DFT results

MoF₆(ads) on Si-terminated t-MoSi₂(112) (F precoverage = 9.7 nm⁻²), supercell area of 1.24 nm² / rev-vdW-DF2 (remark: this method missed its lab check on clean surfaces; the surface itself rearranges; the layer rearranges into a higher form than its reference, and a lower one may exist; an adsorbed state may be short-lived; may include a further rebuilding of the surface) / adsorption energy E_ads (negative = bound): -0.75 eV
H₂O₂ on the (0001) face of low-quartz SiO₂ bearing 9.7 geminal silanol groups per nm², adsorbed without dissociation, 0.70/nm² / RPBE-D3//r2SCAN+rVV10 (remark: the same calculation in r2SCAN+rVV10 missed its lab check) / adsorption energy (negative if bound): -0.41 eV
adsorbed F atom on the Si-terminated IrSi(011) surface (axes b < a < c) / rev-vdW-DF2 (remark: this method missed its lab check) / adsorption energy E_ads (negative = bound): -5.52 eV / E_f (vs. HF(g), H₂(g)): -1.63 eV
ZrCl4 adsorbed on Si(111), with one CH3 on each top Si atom, coverage 0.87 per nm², intact / r2SCAN+rVV10 (remark: not checked against measurements) / adsorption energy (negative if bound): -0.39 eV
AlMe2(OiPr) adsorbed on bare monoclinic HfO2(-111), adsorbed without dissociation, 0.76/nm² / HSE06-D3//r2SCAN+rVV10 (remark: not checked against measurements; counts from the monomer, though the vapour can be largely dimers) / adsorption energy (negative if bound): -3.62 eV
Al(CH3)2Cl on mono-Cl-terminated Ge(100)-2×1 (one Cl per dimer atom), adsorbed without dissociation, 0.78/nm² / rev-vdW-DF2//r2SCAN+rVV10 (remark: not checked against measurements; counts from the monomer, though the vapour can be largely dimers; at best metastable, as a reacted form is lower in r2SCAN+rVV10) / adsorption energy (negative if bound): -0.48 eV
CO adsorbed on a silicon-terminated CoSi₂(111) slab precovered with 2.7 cobalt atoms per nm², supercell area of 1.12 nm² / r2SCAN+rVV10//rev-vdW-DF2 (remark: the same calculation in rev-vdW-DF2 missed its lab check on clean surfaces; may include the slab's own magnetism; the program warned about an electronic state) / adsorption energy E_ads (negative = bound): -1.98 eV / change in adsorbate binding energy from the clean surface (positive = weakened, negative = strengthened): -0.23 eV
AlBr₃ adsorbate on Al₃Ti(110), Al-terminated / RPBE//rev-vdW-DF2 (remark: the same calculation in rev-vdW-DF2 missed its lab check) / adsorption energy E_ads (negative = bound): -1.28 eV / formation energy relative to Al(s), HBr(g) and H₂(g): -4.19 eV
RuO2 adsorbed on Ru(0001) precovered with 5.9 I per nm², 1.02 nm² cell / rev-vdW-DF2 (remark: this method missed its lab check on clean surfaces) / adsorption energy E_ads (negative = bound): -4.01 eV / change in adsorbate binding energy from the clean surface (positive = weakened, negative = strengthened): 1.02 eV
Ti(OiPr)4 adsorbed on bare Mo(110), adsorbed without dissociation, 0.65/nm² / r2SCAN+rVV10 (remark: this method missed its lab check) / adsorption energy (negative if bound): -3.67 eV
C2H4 adsorbed on Ir(111), with a quarter layer of O in fcc hollows (2×2), coverage 0.98 per nm², intact / RPBE (remark: not checked against measurements) / adsorption energy (negative if bound): -0.39 eV
SiH₂Br₂ on an otherwise clean Cu(111) surface, adsorbed without dissociation, 1.14/nm² / r2SCAN+rVV10 (remark: this method missed its lab check; at best metastable, as a reacted form is lower in r2SCAN+rVV10) / adsorption energy (negative if bound): -0.94 eV
TaCl5 adsorbed on bare β-Ga2O3(010), coverage 0.73 per nm², intact / HSE06-D3//r2SCAN+rVV10 (remark: not checked against measurements; partly dissociated, with a bond stretched by over 18%; the surface is metastable, as it has a lower form; at best metastable, as a reacted form is lower in r2SCAN+rVV10) / adsorption energy (negative if bound): -3.93 eV
SiPh(OMe)3 adsorbed on β-Si3N4(0001) with 6.0 F and 6.0 NH per nm², adsorbed without dissociation, 0.67/nm² / rev-vdW-DF2//r2SCAN+rVV10 (remark: not checked against measurements) / adsorption energy (negative if bound): -0.67 eV
HfCl₄ on the GaN(0001) surface with 3/4 ML OH and 1/4 ML H₂O on the top Ga atoms, adsorbed without dissociation, 0.95/nm² / ωB97M-V//r2SCAN+rVV10 (remark: not checked against measurements; the slab has an unscreened polarization field; the surface is metastable, as it has a lower form; a bond of the surface opens) / adsorption energy (negative if bound): -2.40 eV
HF adsorbate on TaSi₂(101̄2), Si-terminated / RPBE//rev-vdW-DF2 (remark: the same calculation in rev-vdW-DF2 missed its lab check) / adsorption energy E_ads (negative = bound): -0.07 eV
SiF₄ on the clean Ta-terminated (0001) surface of θ-TaN, adsorbed without dissociation, 1.12/nm² / vdW-DF2 (remark: the same calculation in r2SCAN+rVV10 missed its lab check; the surface is metastable, as it has a lower form; at best metastable, as a reacted form is lower in r2SCAN+rVV10) / adsorption energy (negative if bound): -0.56 eV
InCl₃ on the unpassivated (111) face of bixbyite-phase In₂O₃, adsorbed without dissociation, 0.56/nm² / rev-vdW-DF2//r2SCAN+rVV10 (remark: not checked against measurements; counts from the monomer, though the vapour can be largely dimers) / adsorption energy (negative if bound): -2.31 eV
BH₃ on W(110) / r2SCAN+rVV10//rev-vdW-DF2 (remark: the same calculation in rev-vdW-DF2 missed its lab check) / adsorption energy E_ads (negative = bound): -3.47 eV
SiH₄ precursor or reactant on an unpassivated α-Al₂O₃(0001) surface, adsorbed without dissociation, 0.73/nm² / ωB97M-V//r2SCAN+rVV10 (remark: not checked against measurements; at best metastable, as a reacted form is lower in r2SCAN+rVV10) / adsorption energy (negative if bound): -0.53 eV
H₂O on clean RuAl(110), adsorbed without dissociation, 1.00/nm² / rev-vdW-DF2 (remark: the same calculation in r2SCAN+rVV10 missed its lab check) / adsorption energy (negative if bound): -0.54 eV
H₂O precursor or reactant on an unpassivated α-MoO₃(010) surface, adsorbed without dissociation, 0.77/nm² / HSE06-D3//r2SCAN+rVV10 / adsorption energy (negative if bound): -0.25 eV
acetic acid adsorbed on bare NiSi(010), in the setting Pnma, whose b is the shortest axis, coverage 0.89 per nm², intact / r2SCAN+rVV10 (remark: not checked against measurements; the thin slab distorts; the surface is metastable, as it has a lower form; at best metastable, as a reacted form is lower in r2SCAN+rVV10) / adsorption energy (negative if bound): -1.95 eV
SiH₃Cl/anatase TiO₂(101) adsorption system with a bare substrate, adsorbed without dissociation, 0.86/nm² / ωB97M-V//r2SCAN+rVV10 (remark: not checked against measurements; at best metastable, as a reacted form is lower in r2SCAN+rVV10) / adsorption energy (negative if bound): -0.60 eV
WCl6 adsorbed on Si-terminated tetragonal WSi2(112) precovered with 18.5 W per nm², 1.24 nm² cell / rev-vdW-DF2 (remark: this method missed its lab check on clean surfaces; an adsorbed state may be short-lived; it may split as it lands; the layer is metastable) / adsorption energy E_ads (negative = bound): -5.53 eV
AlMe2(OiPr) adsorbed on bare NiAl(110), adsorbed without dissociation, 1.08/nm² / rev-vdW-DF2 (remark: the same calculation in r2SCAN+rVV10 missed its lab check; counts from the monomer, though the vapour can be largely dimers) / adsorption energy (negative if bound): -1.88 eV
Ru(tmm)(CO)3 adsorbed on Ru/Si-terminated CsCl-type RuSi(110), tmm: trimethylenemethane / rev-vdW-DF2 (remark: this method missed its lab check) / adsorption energy E_ads (negative = bound): -0.48 eV / formation energy taking Ru(s), CH₄(g), H₂O(g) and H₂(g) as the reference states: 9.80 eV
SiMe3Cl adsorbed on bare bixbyite Y2O3(111), adsorbed without dissociation, 0.52/nm² / ωB97M-V//r2SCAN+rVV10 (remark: not checked against measurements; at best metastable, as a reacted form is lower in r2SCAN+rVV10) / adsorption energy (negative if bound): -1.17 eV
Ru(EtCp)2 adsorbed on bare Si0.5Ge0.5(100), with buckled dimers (p(2×2)), adsorbed without dissociation, 0.82/nm² / ωB97M-V//r2SCAN+rVV10 (remark: the same calculation in r2SCAN+rVV10 missed its lab check; partly dissociated, with a bond stretched by over 18%; one random arrangement of the alloy) / adsorption energy (negative if bound): -1.18 eV
SiH₄ on TiN(111) with the next N layer replaced by a full layer of F, adsorbed without dissociation, 1.08/nm² / vdW-DF2 (remark: not checked against measurements; an idealized termination) / adsorption energy (negative if bound): -0.19 eV
atomic H adsorbed on fluorinated MgO(111), with 13.1 bridging F per nm², at an adsorbate coverage of 1.09 per square nanometre / HSE06-D3//r2SCAN+rVV10 (remark: not checked against measurements) / adsorption energy (negative if bound): -0.04 eV / adsorption energy with respect to 1/2 H₂(g): 2.23 eV
atomic F adsorbate on the Mo₃Si(110) surface with Si termination / r2SCAN+rVV10//rev-vdW-DF2 (remark: the same calculation in rev-vdW-DF2 missed its lab check) / adsorption energy E_ads (negative = bound): -4.92 eV / E_f (vs. HF(g), H₂(g)): -1.25 eV